First-principles data

* Li₃LaAs₂ [P3̄m1, no. 164]: PBEsol hole mass (harmonic mean over directions) 0.419 m_e